Calculated properties

vdW-DF3-opt2 predicts that Zr4PSBr4 [Pm] has a V/N of 22.9 Å^3/atom.
LDA predicts that Pt₃CuAl₈ [No. 166] has a V/N of 16.4 Å^3/atom.
r²SCAN predicts that GaSiO₂(PO₄) [No. 1] has a high-frequency relative permittivity of 2.53, a lowest optical phonon frequency at Γ of 117 cm⁻¹ and a maximum zone-center phonon frequency with LO-TO splitting of 1241 cm⁻¹.
Boltzmann transport at a constant relaxation time (r2SCAN's bands fitted to HSE06's, with spin-orbit coupling) gives KNa₂Cu₃As₂ [No. 166] (temperature: 600, bands: hse06, doping: 20) a constant-relaxation-time thermoelectric power for 10²⁰ holes/cm³ at 600 K of 178 μV K⁻¹, a hole m*_cond at p = 10²⁰ cm⁻³ and 600 K of 0.69 m_0, a complexity factor (p-type, 10²⁰ carriers/cm³, 600 K) of 1.4, a power factor S²σ at optimal hole doping at 600 K for a relaxation time of 10 fs of 15.4 μW/(cm K²), a p-type PF_max (best axis, 600 K, τ = 10 fs) of 18.4 μW/(cm K²) and a p-type power factor anisotropy at 600 K (best-axis peak over worst-axis value at the same doping) of 2.0.